{"formula": "O3 adsorbed on TiN(111) terminated by a NH monolayer that continues the N sublattice", "case": "not dissociated, surface concentration 1.08E14 cm-2", "xc": "vdW-DF2", "remark": "not checked against measurements; an idealized termination; at best metastable, as a reacted form is lower in r2SCAN+rVV10; a bond of the surface opens", "E_slab+ads − E_slab − E_ads,free [eV]": -3.51}
{"formula": "atomic Cl on mono-F-terminated Si(111)", "case": "coverage of 0.87 nm⁻²", "xc": "rev-vdW-DF2//r2SCAN+rVV10", "remark": "not checked against measurements; an idealized termination; a bond of the surface opens", "E_slab+ads − E_slab − E_ads,free [eV]": -1.67, "adsorption energy referenced to half a gas-phase Cl2 molecule [eV]": -0.26}
{"formula": "Al(acetylacetonate)(CH₃)₂/CoAl(110) (Al/Co-terminated)", "case": "acac: acetylacetonate", "xc": "optB88-vdW//rev-vdW-DF2", "remark": "the same calculation in rev-vdW-DF2 missed its lab check", "chemisorption or physisorption energy (negative if bound) [eV]": -1.81, "formation energy taking Al(s), CH4(g), H2O(g) and H2(g) as the reference states [eV]": 2.50}
{"formula": "CH3CHCH2/Mo(321)", "xc": "optB88-vdW//rev-vdW-DF2", "remark": "the same calculation in rev-vdW-DF2 missed its lab check", "chemisorption or physisorption energy (negative if bound) [eV]": -1.67, "energy of formation from CH4(g) and H2(g) [eV]": 1.13}
{"formula": "2-butyne adsorbed on α-cristobalite SiO2(101) with 4.9 single silanols per nm²", "case": "not dissociated, surface concentration 0.61E14 cm-2", "xc": "RPBE-D3//r2SCAN+rVV10", "remark": "the same calculation in r2SCAN+rVV10 missed its lab check", "E_slab+ads − E_slab − E_ads,free [eV]": -0.54}
{"formula": "SiCl3CH3 on Si-terminated C54-TiSi2(111)", "xc": "RPBE//rev-vdW-DF2", "remark": "the same calculation in rev-vdW-DF2 missed its lab check", "chemisorption or physisorption energy (negative if bound) [eV]": 0.21, "formation energy ΔEf with respect to gaseous CH4, SiH4, HCl and H2 [eV]": -1.75}
{"formula": "AlF/Ru(0001)", "xc": "RPBE//rev-vdW-DF2", "remark": "the same calculation in rev-vdW-DF2 missed its lab check", "chemisorption or physisorption energy (negative if bound) [eV]": -2.54, "formation energy, ΔE_form, using solid Al, HF gas and H2 gas as references [eV]": -2.48}
{"formula": "HNMe2 adsorbed on fluorinated monoclinic HfO2(-111), with 18.3 F per nm²", "case": "coverage 0.76 per nm², intact", "xc": "ωB97M-V//r2SCAN+rVV10", "remark": "not checked against measurements; the surface is metastable, as it has a lower form; a bond of the surface opens", "E_slab+ads − E_slab − E_ads,free [eV]": -1.46}
{"formula": "CH2CHOH/Pt(111)", "xc": "r2SCAN+rVV10//rev-vdW-DF2", "remark": "the same calculation in rev-vdW-DF2 missed its lab check", "chemisorption or physisorption energy (negative if bound) [eV]": -1.80, "energy of formation from CH4(g), H2O(g) and H2(g) [eV]": 1.47}
{"formula": "adsorbed CH3CH2CH3 on Si-terminated Mo3Si(110)", "xc": "rev-vdW-DF2", "remark": "this method missed its lab check", "chemisorption or physisorption energy (negative if bound) [eV]": -0.37, "energy of formation from CH4(g) and H2(g) [eV]": 0.97}
{"formula": "AlMe2Cl adsorbed on hydroxylated wurtzite ZnO(10-10), with 3.0 terminal OH, 3.0 bridging OH and 3.0 H2O per nm²", "case": "not dissociated, surface concentration 0.75E14 cm-2", "xc": "RPA@PBEsol//r2SCAN+rVV10", "remark": "not checked against measurements; counts from the monomer, though the vapour can be largely dimers; a bond of the surface opens", "E_slab+ads − E_slab − E_ads,free [eV]": -1.75}
{"formula": "adsorbed SiI3N(CH3)2 on Si-terminated Mo5Si3(110)", "xc": "optB88-vdW//rev-vdW-DF2", "remark": "the same calculation in rev-vdW-DF2 missed its lab check", "chemisorption or physisorption energy (negative if bound) [eV]": -1.12, "E_form relative to CH4, NH3, SiH4, HI and H2 gases [eV]": -1.89}
{"formula": "SiMe2(NMe2)2 adsorbed on bare β-Mo2N(001)", "case": "not dissociated, surface concentration 0.69E14 cm-2", "xc": "r2SCAN+rVV10", "remark": "this method missed its lab check; the surface is metastable, as it has a lower form", "E_slab+ads − E_slab − E_ads,free [eV]": -2.06}
{"formula": "Ti(OiPr)4 adsorbed on Si0.5Ge0.5(100)-(2×1), with one H on each dimer atom", "case": "not dissociated, surface concentration 0.41E14 cm-2", "xc": "ωB97M-V//r2SCAN+rVV10", "remark": "not checked against measurements; one random arrangement of the alloy", "E_slab+ads − E_slab − E_ads,free [eV]": -0.93}
{"formula": "HfCl4/Cu(111), clean surface", "case": "not dissociated, surface concentration 1.14E14 cm-2", "xc": "RPA@PBEsol//r2SCAN+rVV10", "remark": "not checked against measurements; the RPA's k-mesh may be too coarse", "E_slab+ads − E_slab − E_ads,free [eV]": -0.76}
{"formula": "CH4 adsorbed on a free monolayer of h-BN", "case": "coverage 0.74 per nm², intact", "xc": "r2SCAN+rVV10", "remark": "not checked against measurements", "E_slab+ads − E_slab − E_ads,free [eV]": -0.13}
{"formula": "HNMe2 adsorbed on bare amorphous InGaZnO4", "case": "not dissociated, surface concentration 0.86E14 cm-2", "xc": "r2SCAN+rVV10", "remark": "not checked against measurements; one small patch, and a learned potential made the glass", "E_slab+ads − E_slab − E_ads,free [eV]": -1.93}
{"formula": "SiCl4/β-Si3N4(0001) with 6.0 nm⁻² Si–H and 6.0 nm⁻² NH", "case": "not dissociated, surface concentration 0.67E14 cm-2", "xc": "CCSD(T)-corrected RPA+rSE//r2SCAN+rVV10", "remark": "not checked against measurements", "E_slab+ads − E_slab − E_ads,free [eV]": -0.36}
{"formula": "adsorbed HF on the aluminum-terminated (001) surface of θ-phase CuAl2 precovered by 10.9 fluorine atoms per square nanometer", "case": "surface cell area 1.46 nm²", "xc": "rev-vdW-DF2", "remark": "this method missed its lab check on clean surfaces; the surface itself rearranges; the layer rearranges into a lower form than its reference; the layer has a lower arrangement that the search missed; the search may have missed a lower arrangement of the layer; may include a further rebuilding of the surface", "chemisorption or physisorption energy (negative if bound) [eV]": -0.89}
{"formula": "GaMe3 adsorbed on fluorinated bixbyite In2O3(111), with 3.4 bridging F per nm²", "case": "not dissociated, surface concentration 0.56E14 cm-2", "xc": "HSE06-D3//r2SCAN+rVV10", "remark": "not checked against measurements; at best metastable, as a reacted form is lower in r2SCAN+rVV10", "E_slab+ads − E_slab − E_ads,free [eV]": -1.40}
{"formula": "GaMe3 adsorbed on hydroxylated hexagonal La2O3(0001), with 10.0 OH per nm²", "case": "not dissociated, surface concentration 0.83E14 cm-2", "xc": "r2SCAN+rVV10", "remark": "not checked against measurements; one of several forms of this termination; the surface is metastable, as it has a lower form; a bond of the surface opens", "E_slab+ads − E_slab − E_ads,free [eV]": -1.66}
{"formula": "HCN adsorbed on Co(0001)", "xc": "optB88-vdW//rev-vdW-DF2", "remark": "the same calculation in rev-vdW-DF2 missed its lab check", "chemisorption or physisorption energy (negative if bound) [eV]": -1.76, "energy of formation from CH4(g), NH3(g) and H2(g) [eV]": 1.34}
{"formula": "Hf(OtBu)4 adsorbed on hydroxylated anatase TiO2(001), with 4.7 terminal OH per nm²", "case": "not dissociated, surface concentration 0.39E14 cm-2", "xc": "r2SCAN+rVV10", "remark": "not checked against measurements; the real surface's reconstruction is left out; at best metastable, as a reacted form is lower in r2SCAN+rVV10", "E_slab+ads − E_slab − E_ads,free [eV]": -1.44}
{"formula": "SiI4 on clean NiAl(110)", "case": "not dissociated, surface concentration 1.08E14 cm-2", "xc": "vdW-DF2", "remark": "the same calculation in r2SCAN+rVV10 missed its lab check; at best metastable, as a reacted form is lower in r2SCAN+rVV10", "E_slab+ads − E_slab − E_ads,free [eV]": -0.54}